Crystal & Space group & Functional & Average electron effective mass [m0] \\
\hline
Cs2ZrAs2 & Ibam & r²SCAN+rVV10 & 1.40 \\
LiMnAs$_2$O$_7$ & #1 & r²SCAN+U & 1.40 \\
CsRbTiS$_3$ & #12 & r²SCAN+rVV10 & 4.50 \\
K3Ce2HoS6 & C2/m & r²SCAN+rVV10 & 1.00 \\
BaNiTeO$_6$ & #149 & r²SCAN+U & 2.20 \\
C17H10F5FeNO & P21 & r²SCAN+rVV10 & 5.60 \\
Ag$_8$SF$_6$ & #148 & r²SCAN & 0.40 \\
MgV$_2$(PO$_4$)$_2$ & #15 & r²SCAN+U & 1.30 \\
Bi$_3$Zn$_2$Ta$_3$O$_{14}$ & #166 & r²SCAN & 0.52 \\
Ba$_5$Sb$_3$O & #140 & r²SCAN+rVV10 & 1.80 \\
K2TeBr4 & I4/mmm & r²SCAN+rVV10 & 0.61 \\
C10H10BrNS & P-1 & r²SCAN+rVV10 & 16.00 \\
CsNaTcI6 & P312 & r²SCAN+rVV10 & 6.50 \\
K$_3$Zn$_2$MnF$_9$ & #123 & r²SCAN+U & 0.55 \\
C$_{13}$H$_{14}$FNO$_7$S & #4 & r²SCAN+rVV10 & 11.00 \\
Rb2PaI4Cl2 & C2/m & r²SCAN+rVV10 & 8.10 \\
gamma-LiFeO2 & I41/amd & r²SCAN+U & 7.70 \\
ordered K$_{0.25}$Li$_{0.75}$PaO$_3$ & #204 & r²SCAN & 5.10 \\
Ba2LuFeO6 & Fm-3m & r²SCAN+U & 1.70 \\
RbIn2TaCl8 & P2/m & r²SCAN+rVV10 & 1.70 \\
SrSn$_2$GeBr$_8$ & #10 & r²SCAN+rVV10 & 0.81 \\
C$_{13}$H$_{16}$O$_4$ & #2 & r²SCAN+rVV10 & 14.00 \\
Ti$_3$O$_5$ & #36 & r²SCAN+U & 2.70 \\
Tl$_2$ReI$_2$Br$_4$ & #12 & r²SCAN+rVV10 & 1.50 \\